DFT results

crystal & system & theory & remark & initial-state O 1s binding-energy shift (relative to its element's mean in the defect-free film) [eV] & initial-state O 1s binding-energy shift (relative to the same atom without the defect) [eV] \\
\hline
a-Ga-Zn-O (cation ratio Ga:Zn = 1:1) & O atom (bonded to 1 Ga and 3 Zn; 3.27 Å from the defect) at an O vacancy (charge +2; the missing O was bonded to 2 Ga and 1 Zn; nearest metals Zn at 2.0 Å, Ga at 2.2 Å, Ga at 2.9 Å, Zn at 3.3 Å and Ga at 3.5 Å) & DFT-r2SCAN & not checked against measurements; a learned potential made the glass; without the cell's charged background, about 0.2 eV higher per unit of positive charge; with the core hole its sign may differ & 0.54 & -0.18 \\